DFT results

| crystal | symmetry | system | method | remark | result | experimental value |
|---|---|---|---|---|---|---|
| AuPd2Te6(11-20) surface | P-31m | 14.2 Å film | hybrid DFT (HSE06) | - | calculated band gap 0.00 eV | - |
| VPdS2 | P-6m2 | - | TM | - | density of states within about 0.2 eV of the Fermi level 0.614 states/eV per atom; mean Fermi velocity 2.919 10⁵ m/s | - |
| Pt17AuAg9 | I4mm | - | MS1 | - | density of states within about 0.4 eV of the Fermi level 0.982 states/eV per atom | - |
| CoCuSn6 | R-3 | (10-10) surface, 5.3 Å film | DFT-PBEsol | - | surface energy 0.56 J/m² | - |
| Co4PtNiAl2 | C2/m | Sn substituting for Al, 1 in 8 | DFT-PBEsol | - | density of states within about 0.4 eV of the Fermi level 1.124 states/eV per atom; spin polarisation near the Fermi level -53.05 %; net spin moment of the cell 21.73 μB; largest spin moment on one atom 1.379 μB | - |
| Y5N | R-3m | P incorporated on the N sublattice, 1 in 4 | hybrid DFT (HSE06) | doubtful: it includes the strain energy of another functional's geometry | substitution energy 0.43 eV | - |
| MnCd4S4Se(100) surface | I-4 | 9.2 Å film | hybrid DFT (HSE06) | - | surface energy 0.65 J/m² | - |
| Ga5InN5Sb | P3m1 | neutral vacancy on the N sublattice (site 1 of 5), 36-atom cell, from the pure elements | hybrid DFT (HSE06) | doubtful: it includes the strain energy of another functional's geometry | defect formation energy 2.48 eV | - |
| SrCuMnTe3 | P21/m | - | optPBE-vdW | - | density of states within about 0.4 eV of the Fermi level 0.480 states/eV per atom; spin polarisation near the Fermi level 68.98 %; largest spin moment on one atom 3.912 μB | - |
| Co2NbB2(010) surface | Cmc21 | 14.2 Å film | SevenNet-l3i5 (machine-learned potential) | - | surface energy 2.75 J/m² | - |
| PtGe2 | Pnnm | (110) surface, 16.9 Å film | BEEF-vdW | - | work function 4.50 eV | - |
| AlHf3N | Cmcm | - | DFT (r2SCAN) | - | density of states within about 0.4 eV of the Fermi level 0.459 states/eV per atom; shear modulus (Hill average) 107.7 GPa; Young's modulus (Hill average) 264.7 GPa; Poisson's ratio (Hill average) 0.229; longitudinal speed of sound in a polycrystal 5.156 km/s; transverse speed of sound in a polycrystal 3.058 km/s | AlHf3N (phase not stated): shear modulus = 100 GPa (ceramic), Young's modulus = 246 GPa (ceramic) |
| Ni9CaSr2 | R3m | - | SevenNet-l3i5 (machine-learned potential) | - | bulk modulus 96 GPa | - |
| Hf4CoBi2 | I4/mcm | (100) surface, 10.9 Å film | hybrid DFT (HSE06) | - | work function 4.30 eV | - |
| Cd2MgSSe2 | Immm | neutral vacancy on the Mg sublattice, 30-atom cell, from the pure elements | DFT (r2SCAN) | - | defect formation energy 4.39 eV | - |
| Ga4N2PAs | Pm | neutral antisite Ga on the As sublattice, 32-atom cell | HISS | - | density of states within about 0.4 eV of the Fermi level 0.057 states/eV per atom | - |